First-principles data

Compound & Symmetry & Case & Theory & Result \\
\hline
CoLiNa$_{2}$F$_{6}$ & P2$_{1}$/c, #14 & - & PBE+U & largest spin moment on one atom 3.270 μB \\
In$_{7}$Au$_{4}$Sb & Amm2, #38 & P = 2 GPa & DFT-LDA & density of states within about 0.4 eV of the Fermi level 0.307 states/eV per atom \\